compound	symmetry	case	theory	remark	result
W	#229	in uniaxial strain normal to (100), lateral lattice held	RPBE	not checked against measurements; in r2SCAN an instability sets in before the peak	uniaxial-strain ideal strength σ_ideal at the first Cauchy stress maximum 49.8 GPa; engineering strain corresponding to the ideal tensile strength 30 %
Al	#225	in uniaxial strain normal to (100), lateral lattice held	RPBE	not checked against measurements; in r2SCAN an instability sets in before the peak	uniaxial-strain ideal strength σ_ideal at the first Cauchy stress maximum 11.8 GPa; engineering strain corresponding to the ideal tensile strength 33 %
HfO2	#14	baddeleyite structure, axes a < b < c, β = 100°, in uniaxial strain normal to (010), lateral lattice held	RPBE	not checked against measurements	uniaxial-strain ideal strength σ_ideal at the first Cauchy stress maximum 15.0 GPa; engineering strain corresponding to the ideal tensile strength 6.6 %
AlN	#186	wurtzite structure, in uniaxial strain normal to (11-20), lateral lattice held	DFT (r2SCAN)	not checked against measurements; in r2SCAN an instability sets in before the peak	uniaxial-strain ideal strength σ_ideal at the first Cauchy stress maximum 51.7 GPa; engineering strain corresponding to the ideal tensile strength 27 %; ideal strength σ_max normalised to the longitudinal elastic modulus 0.126
Ru	#194	in uniaxial strain normal to (11-20), lateral lattice held	RPBE	not checked against measurements; in r2SCAN an instability sets in before the peak	uniaxial-strain ideal strength σ_ideal at the first Cauchy stress maximum 39.3 GPa; engineering strain corresponding to the ideal tensile strength 18 %
GaAs	#216	in uniaxial strain normal to (111), lateral lattice held	RPBE	not checked against measurements; in r2SCAN an instability sets in before the peak	uniaxial-strain ideal strength σ_ideal at the first Cauchy stress maximum 9.39 GPa; engineering strain corresponding to the ideal tensile strength 13.8 %
Cu	#225	in uniaxial strain normal to (110), lateral lattice held	DFT-PBEsol	not checked against measurements; in r2SCAN an instability sets in before the peak	uniaxial-strain ideal strength σ_ideal at the first Cauchy stress maximum 23.6 GPa; engineering strain corresponding to the ideal tensile strength 42 %
Si3N4	#176	β-Si3N4-type structure, in uniaxial strain normal to (11-20), lateral lattice held	RPBE	not checked against measurements	uniaxial-strain ideal strength σ_ideal at the first Cauchy stress maximum 49.9 GPa; engineering strain corresponding to the ideal tensile strength 19.3 %
NiAl	Pm-3m	in uniaxial strain normal to (100), lateral lattice held	DFT (r2SCAN)	not checked against measurements; run without spin, though a magnetic state lies lower at the highest stress; in r2SCAN an instability sets in before the peak	uniaxial-strain ideal strength σ_ideal at the first Cauchy stress maximum 35.5 GPa; engineering strain corresponding to the ideal tensile strength 57 %; ideal strength σ_max normalised to the longitudinal elastic modulus 0.152
CoSi2	#225	fluorite-type structure, in uniaxial strain normal to (100), lateral lattice held	DFT-PBEsol	not checked against measurements; in r2SCAN an instability sets in before the peak	uniaxial-strain ideal strength σ_ideal at the first Cauchy stress maximum 37.5 GPa; engineering strain corresponding to the ideal tensile strength 48 %
GaN	P63mc	wurtzite structure, in uniaxial strain normal to (10-10), lateral lattice held	DFT-PBEsol	not checked against measurements	uniaxial-strain ideal strength σ_ideal at the first Cauchy stress maximum 35.9 GPa; engineering strain corresponding to the ideal tensile strength 16.4 %
SiO2	#152	α-quartz structure, in uniaxial strain normal to (10-10), lateral lattice held	DFT (r2SCAN)	not checked against measurements; the crystal gives way abruptly	uniaxial-strain ideal strength σ_ideal at the first Cauchy stress maximum 54.2 GPa; engineering strain corresponding to the ideal tensile strength 36.8 %
LiTaO3	#161	LiNbO3-type structure, in uniaxial strain normal to (0001), lateral lattice held	DFT (r2SCAN)	not checked against measurements; in r2SCAN an instability sets in before the peak	uniaxial-strain ideal strength σ_ideal at the first Cauchy stress maximum 30.9 GPa; engineering strain corresponding to the ideal tensile strength 18 %; ideal strength σ_max normalised to the longitudinal elastic modulus 0.106
RuAl	#221	in uniaxial strain normal to (110), lateral lattice held	RPBE	not checked against measurements; in r2SCAN an instability sets in before the peak	uniaxial-strain ideal strength σ_ideal at the first Cauchy stress maximum 33.2 GPa; engineering strain corresponding to the ideal tensile strength 24 %
Rh	#225	in uniaxial strain normal to (100), lateral lattice held	DFT-PBEsol	not checked against measurements; in r2SCAN an instability sets in before the peak	uniaxial-strain ideal strength σ_ideal at the first Cauchy stress maximum 45.4 GPa; engineering strain corresponding to the ideal tensile strength 24 %
Ge	#227	in uniaxial strain normal to (111), lateral lattice held	DFT (r2SCAN)	not checked against measurements	uniaxial-strain ideal strength σ_ideal at the first Cauchy stress maximum 14.2 GPa; engineering strain corresponding to the ideal tensile strength 18 %; ideal strength σ_max normalised to the longitudinal elastic modulus 0.089
Si	#227	in uniaxial strain normal to (110), lateral lattice held	DFT-PBEsol	not checked against measurements	uniaxial-strain ideal strength σ_ideal at the first Cauchy stress maximum 22.0 GPa; engineering strain corresponding to the ideal tensile strength 27 %
InP	#216	in uniaxial strain normal to (100), lateral lattice held	HSE06 on r2SCAN geometries	not checked against measurements	ideal uniaxial strength at zero transverse strain (estimated at the strain where the r2SCAN stress peaks) 20.7 GPa
Ga2O3	C2/m	β-gallia-type structure, axes b < c < a, β = 104°, in uniaxial strain normal to (100), lateral lattice held	DFT-PBEsol	not checked against measurements; in r2SCAN an instability sets in before the peak	uniaxial-strain ideal strength σ_ideal at the first Cauchy stress maximum 13.7 GPa; engineering strain corresponding to the ideal tensile strength 9.0 %